Calculated properties

Within GLLB-SC, trigonal Ga₂InScO₆ in No. 164 (biaxially strained by +2% in the (0001) plane) is found to have a calculated direct band gap of 4.259 eV.
Within GW (G₀W₀@PBE), cubic WO₃ in No. 221 (biaxially strained by -1% in the (001) plane) is found to have a calculated direct band gap of 2.246 eV. When unstrained WO3 (P21/c) is measured, the smallest direct gap is 3.5 eV (direct optical gap, photoelectrochemical).
Within HSE06@PBE, orthorhombic SiCO₄ in No. 65 (at a pressure of 2 GPa) is found to have a calculated direct band gap of 4.404 eV.
tetragonal SnBaCs₂I₆ in No. 83 (biaxially strained by -0.5% in the (001) plane) was studied in HSE06@PBE, where its calculated direct band gap equals 2.167 eV.
Hf3ZrS3Se5 in P3m1 was studied in LAK, where its calculated direct band gap equals 1.529 eV.
Within r²SCAN, trigonal ordered BeHg₀.₅Zn₁.₅S₃ in No. 156 is found to have a calculated direct band gap of 1.347 eV.
trigonal Al₂GaBN₄ in No. 156 was studied in GGA-PBEsol, where its calculated direct band gap equals 3.404 eV.
Within GGA-PBEsol, defect chalcopyrite HgGa2Se4 in I-4 is found to have a calculated direct band gap of 0.941 eV. Experimentally, HgGa2Se4 (I-4) has a smallest direct gap of 1.95 eV (thiogallate, 300 K, optical).